Simulation summary

## Al(CH3)2Br on Mo(321)
RPBE//rev-vdW-DF2 results
remark: the same calculation in rev-vdW-DF2 missed its lab check on binding energies; some starts fell apart, so it may be short-lived
ΔG_ads (harmonic approximation, 200 °C, 10 Pa): -0.11 eV
ΔG_ads (harmonic approximation, 300 °C, 10 Pa): 0.18 eV
ΔG_ads (harmonic approximation, 400 °C, 10 Pa): 0.48 eV